Simulation summary

- germanium, H interstitial defect neighboring a substitutional Al impurity, at the measured lattice, charge 0, atom: Ge with 1 H at 1.59 Å and 3 Ge at 2.43 to 2.44 Å, 1.6 Å from the defect: HSE06 ΔSCF on r²SCAN geometries (remark: such values missed their lab check; one k-point can split like atoms by about 0.3 eV) Ge 2p core-level binding energy shift from the defect-free crystal 0.46 eV
- methylated amorphous SiO2 as a model for SiOCH, with 2.8 Si–CH3 nm⁻² and 1.4 OH nm⁻², reaction O-[C3H9Si]* + Ru(EtCp)(dmpd) → O-Ru(EtCp)* + [C3H9Si]dmpd (Ru(EtCp)(dmpd) = (2,4-dimethylpentadienyl)(ethylcyclopentadienyl)ruthenium) at a full inhibitor layer of (dimethylamino)trimethylsilane (bound by SiMe3(NMe2) + H* → SiC3H9* + C2H7N; 0.7 per nm²), 1.45 nm² cell, gas at 10 Pa: transition-state theory on ωB97M-V//r²SCAN+rVV10 (remark: not checked against measurements; one patch of a glass that a learned potential made; the slab may have a lower form; with estimated vibrations) log10(r_net / s⁻¹) per site at 150 °C, competing reactions neglected -31.6, log10(r_net / s⁻¹) per site at 250 °C, competing reactions neglected -25.8, log10(r_net / s⁻¹) per site at 350 °C, competing reactions neglected -21.9
- 2H-phase MoS2 (P63/mmc) with 12.5% substitution of Nb for Mo (dopant density 2.3×10²¹ cm⁻³), bulk layered crystal, periodic array of neutral dopants, at the undoped r2SCAN+rVV10 lattice, no spin-orbit coupling: LAK on r²SCAN+rVV10 geometries (remark: the same calculation in HSE06 missed its lab check) c-axis optical effective mass of the pure host with the Fermi level rigidly shifted to give the same hole density 1.14 mₑ, rigid-band in-plane (⊥ c) optical effective mass of the undoped host at the same hole density 0.899 mₑ
- uncovered (111) face of CoSi2 with a terminal silicon–cobalt–silicon trilayer, F atom (bonded to Si of the surface) of reacted hexafluorobutadiene (split into C4F5 (on Co and Si) and F (on Si)), coverage 0.91 per nm²: r²SCAN ΔSCF on r²SCAN+rVV10 geometries (remark: its lab check passed, but had no case like this; other products may be lower) Fermi-referenced F 1s XPS binding energy calibrated to a single measured peak 684.50 eV